DFT results

Formula  Symmetry  Case  Theory  Remark  Result
Ga₃Ge₂IrMg₃  P-62m  -  MACE-MPA-0 (machine-learned potential)  -  E_f -0.29 eV atom⁻¹
AsBiNiO₅  P-1  V_Bi[0] center, 32-atom cell  HSE06  doubtful  computed widest band gap in the vicinity of the Fermi level 1.536 eV
CrISe  Pmmn  two-dimensional (2D) nanosheet, 2 layers  r2SCAN+rVV10  -  E_vac − E_VBM 5.76 eV
MgAg3  -  (0001) film, about 7 Å thick, with Cu for the outermost Ag  HSE06  -  computed Eg 0.00 eV
Ir₃Sc₅  P6₃/mcm  -  r2SCAN  -  average DOS within approximately ±0.4 eV of the Fermi level 0.741 states/eV per atom
CaGe₂In₂  P-3m1  -  TM  -  average DOS within approximately ±0.2 eV of the Fermi level 0.129 states/eV per atom
Fe2Co2PtNi  P-3m1  -  LDA  doubtful: it includes the strain energy of another functional's geometry  E_f 0.05 eV atom⁻¹
Au₂Nb  Cmcm  (001) slab, 7.2 Å film  PBEsol  -  surface energy σ 1.31 J/m²
O₇Sn₂Sr₃  Cmcm  Te_Sn center, 1 in 4  r2SCAN  doubtful  substitution energy E_sub 3.49 eV
MnNi₂  I4₁/amd  (001) slab, 5.4 Å film  HSEsol  doubtful  work function 4.45 eV
CaP₂Zr  R-3m  Ti_Zr center, 1 in 7  r2SCAN  -  average DOS within approximately ±0.4 eV of the Fermi level 0.146 states/eV per atom
ScFeGe  I4/mmm  -  SevenNet-0 (machine-learned potential)  doubtful: it relaxed to a cell whose proportions differ from the given one's by over 8%  bulk elastic modulus 94 GPa
AsBaCu  P2₁3  (001) slab, 13.2 Å film  PBEsol  -  conduction band minimum below the vacuum level 2.21 eV
Au₂Ti  I4/mmm  Si_Au center, 1 in 18  PBEsol  -  substitution energy E_sub 1.10 eV
As₂Ga₄NP  Pmm2  -  HISS  doubtful: the average over energy may be far from the value at the Fermi level itself, and can even change the other way  average DOS within approximately ±0.4 eV of the Fermi level 0.005 states/eV per atom
Au₃Sc₃SnZn₂  Amm2  -  AM05  -  average DOS within approximately ±0.4 eV of the Fermi level 0.489 states/eV per atom